Calculated properties

crystal  symmetry  theory  remark  heat of formation [eV per atom]
Hf4CN  I41md  PET-MAD-S 1.6 (machine-learned potential)  -  -1.07
Pb2Sn2SeTe2S  Pm  PET-OMat-S (machine-learned potential)  -  -0.40
Fe3CoB4  Cm  DFT (r2SCAN)  doubtful: it relaxed to a cell whose proportions differ from the given one's by over 8%  -0.25
Pt2Ni5  I4/mmm  SevenNet-l3i5 (machine-learned potential)  -  0.02
Na4InBr5  I4/m  DFT (LDA)  doubtful: it includes the strain energy of another functional's geometry  -1.56
Y2Nb2C3  C2/m  hybrid DFT (HSE06)  doubtful: it includes the strain energy of another functional's geometry  -0.58
Sc7Ga5Ge6O30  P1  DFT (PBEsol)  -  -2.45
YTaN2O  Pnma  MACE-MPA-0 (machine-learned potential)  -  -2.00
TaNbNi2Pt2  Pmm2  hybrid DFT (HSE06)  doubtful: it includes the strain energy of another functional's geometry  -0.55
SrYCuSe3  Cmcm  MS-PBEl  doubtful: it includes the strain energy of another functional's geometry  -1.60
Cd2Zn3SeSTe3  Cm  DFT (PBEsol)  -  -0.45
CdHgZnS3  P21  hybrid DFT (HSE06)  -  -0.66
Ba2PdPtS12  P-1  DFT (r2SCAN)  -  -0.69
W4Pt5Cu  P4/mmm  DFT (r2SCAN)  -  -0.20
Sc4Zn  I4/mmm  rev-vdW-DF2  doubtful: it includes the strain energy of another functional's geometry  -0.13
NaMg2AlSe4  I-42m  SOGGA  doubtful: it includes the strain energy of another functional's geometry  -1.02